First-principles data

r2SCAN+rVV10 run on monoclinic Sn2Se3 (tin sesquiselenide) (C2/m, #12) finished: shear modulus = 11 GPa, Young's modulus = 29 GPa
r2SCAN+rVV10 run on cubic Ca4NaB3N6 (Im-3m, #229) finished: shear modulus = 53 GPa, Young's modulus = 133 GPa
r2SCAN run on orthorhombic Nb4Ti4Ba6O19 (Amm2, #38) finished: shear modulus = 78 GPa, Young's modulus = 196 GPa
r2SCAN run on MgNiGe3O8 (R-3m) finished: shear modulus = 82 GPa, Young's modulus = 202 GPa
r2SCAN run on TiSn3O8 (Cmmm) finished: shear modulus = 103 GPa, Young's modulus = 266 GPa
PBEsol run on orthorhombic Pt6Ir2WNb3 (Pmm2, #25) finished: shear modulus = 135 GPa, Young's modulus = 351 GPa
r2SCAN run on orthorhombic HfGdKO4 (Cmcm, #63) finished: shear modulus = 66 GPa, Young's modulus = 173 GPa
r2SCAN run on orthorhombic Au3Ca8Si12 (Amm2, #38) finished: shear modulus = 48 GPa, Young's modulus = 117 GPa
r2SCAN run on tetragonal Al5BeZn5Mg4Li4NaTe20 (I-4, #82) finished: shear modulus = 16 GPa, Young's modulus = 43 GPa
r2SCAN+rVV10 run on rhombohedral Ag2Te2Se (R-3m, #166) finished: shear modulus = 7 GPa, Young's modulus = 20 GPa
PBEsol run on monoclinic Ir2OsW (P2/m, #10) finished: shear modulus = 213 GPa, Young's modulus = 538 GPa
r2SCAN run on tetragonal SnMoSb (P4/mbm, #127) finished: shear modulus = 64 GPa, Young's modulus = 165 GPa